Calculated properties

We ran strained cells' levels (r²SCAN, without spin-orbit coupling) on rhombohedral NaSbTeSe (R3m, No. 160) (temperature: 900, bands: hse06, carriers: holes, doping: 19) and found that its holes' deformation potential is 2.1 eV.

We ran strained cells' levels (r²SCAN, without spin-orbit coupling) on BiCuTe2 (P3m1) (temperature: 300, bands: hse06, carriers: holes, doping: 19) and found that its holes' deformation potential is 2.1 eV.

When orthorhombic K3WN3 (Cmcm, No. 63) (temperature: 600, bands: hse06, carriers: holes, doping: 19) is calculated with strained cells' levels (r²SCAN, without spin-orbit coupling), the holes' deformation potential is 2.8 eV.

We ran strained cells' levels (r²SCAN, without spin-orbit coupling) on monoclinic CuAuGa2Te4 (Pc, No. 7) (temperature: 900, bands: hse06, carriers: holes, doping: 19) and found that its holes' deformation potential is 2.5 eV.

When Hg3WO4 (C2/c) (temperature: 600, bands: hse06, carriers: holes, doping: 19) is calculated with strained cells' levels (r²SCAN, without spin-orbit coupling), the holes' deformation potential is 3.2 eV.

We ran strained cells' levels (r²SCAN, without spin-orbit coupling) on cubic Ag3Ge2Si3P6 (I-43m, No. 217) (temperature: 900, bands: hse06, carriers: holes, doping: 19) and found that its holes' deformation potential is 2.6 eV.

When monoclinic Hg2AsP3 (P21, No. 4) (temperature: 600, bands: hse06, carriers: holes, doping: 19) is calculated with strained cells' levels (r²SCAN, without spin-orbit coupling), the holes' deformation potential is 2.0 eV.

We ran strained cells' levels (r²SCAN, without spin-orbit coupling) on monoclinic AgAuAs2Te2 (Cc, No. 9) (temperature: 600, bands: hse06, carriers: holes, doping: 19) and found that its holes' deformation potential is 2.7 eV.

We ran strained cells' levels (r²SCAN, without spin-orbit coupling) on orthorhombic CuNbW2Te6 (Cmc21, No. 36) (temperature: 600, bands: hse06, carriers: holes, doping: 19) and found that its holes' deformation potential is 2.7 eV.

We ran strained cells' levels (r²SCAN, without spin-orbit coupling) on monoclinic In6S7 (hexaindium heptasulfide) (P21/m, No. 11) (temperature: 900, bands: hse06, carriers: holes, doping: 19) and found that its holes' deformation potential is 4.2 eV.

When Th3P4-type Th3As4 (temperature: 600, bands: hse06, carriers: holes, doping: 19) is calculated with strained cells' levels (r²SCAN, without spin-orbit coupling), the holes' deformation potential is 3.0 eV.

We ran strained cells' levels (r²SCAN, without spin-orbit coupling) on pyrite-type magnesium ditelluride (temperature: 600, bands: hse06, carriers: holes, doping: 19) and found that its holes' deformation potential is 1.4 eV.

When triclinic Ag3CuSi2Te6 (P1, No. 1) is calculated with strained cells' levels (r²SCAN, without spin-orbit coupling), the holes' deformation potential is 2.2 eV.

When monoclinic Te7S2 (C2, No. 5) (temperature: 300, bands: hse06, carriers: holes, doping: 19) is calculated with strained cells' levels (r²SCAN, without spin-orbit coupling), the holes' deformation potential is 2.9 eV.

When cubic NbCoGe (F-43m, No. 216) (temperature: 300, bands: hse06, carriers: holes, doping: 19) is calculated with strained cells' levels (r²SCAN, without spin-orbit coupling), the holes' deformation potential is 1.4 eV.

We ran strained cells' levels (r²SCAN, without spin-orbit coupling) on tetragonal Ag2ScInTe4 (I-42m, No. 121) (temperature: 300, bands: hse06, carriers: holes, doping: 19) and found that its holes' deformation potential is 1.3 eV.

We ran strained cells' levels (r²SCAN, without spin-orbit coupling) on tetragonal caesium azide (temperature: 600, bands: hse06, carriers: holes, doping: 19) and found that its holes' deformation potential is 0.6 eV.

When cubic VCoSi (F-43m, No. 216) (temperature: 300, bands: hse06, carriers: holes, doping: 19) is calculated with strained cells' levels (r²SCAN, without spin-orbit coupling), the holes' deformation potential is 1.8 eV.

When tetragonal Cu4GeO4 (I-4m2, No. 119) (temperature: 300, bands: hse06, carriers: holes, doping: 19) is calculated with strained cells' levels (r²SCAN, without spin-orbit coupling), the holes' deformation potential is 2.0 eV.

When MgCdSe4 (P21/c) (temperature: 600, bands: hse06, carriers: holes, doping: 19) is calculated with strained cells' levels (r²SCAN, without spin-orbit coupling), the holes' deformation potential is 1.1 eV.

When Ca3Sb2 (Pnma) (temperature: 900, bands: hse06, carriers: holes, doping: 19) is calculated with strained cells' levels (r²SCAN, without spin-orbit coupling), the holes' deformation potential is 2.5 eV.

We ran strained cells' levels (r²SCAN, without spin-orbit coupling) on tetragonal SnSe2 (stannic selenide) (I-42d, No. 122) (temperature: 900, bands: hse06, carriers: holes, doping: 19) and found that its holes' deformation potential is 1.7 eV.

We ran strained cells' levels (r²SCAN, without spin-orbit coupling) on monoclinic MgZn3Sb4 (Pc, No. 7) (temperature: 600, bands: hse06, carriers: holes, doping: 19) and found that its holes' deformation potential is 1.6 eV.

We ran strained cells' levels (r²SCAN, without spin-orbit coupling) on cubic BiRhTe (P213, No. 198) (temperature: 600, bands: hse06, carriers: holes, doping: 19) and found that its holes' deformation potential is 1.8 eV.